cesium iodate (space group #160), wavelength: 1064 by at 1064 nm, r²SCAN carried to HSE06's gap by Miller's rule → maximum phase-matched d_eff at 1064 nm 5.45 pm/V, phase-matched figure of merit d_eff²/n³ at 1064 nm 4.91 pm²/V², orientationally averaged second-order non-linear coefficient d for a 1064 nm pump 6.07 pm/V, maximum second-order NLO coefficient d with the second harmonic co-polarized with the 1064 nm pump 8.19 pm/V
metaboric acid (space group #146), wavelength: 1064 by at 1064 nm, r²SCAN carried to HSE06's gap by Miller's rule → maximum phase-matched d_eff at 1064 nm 0.98 pm/V, phase-matched figure of merit d_eff²/n³ at 1064 nm 0.242 pm²/V², orientationally averaged second-order non-linear coefficient d for a 1064 nm pump 0.88 pm/V, maximum second-order NLO coefficient d with the second harmonic co-polarized with the 1064 nm pump 1.20 pm/V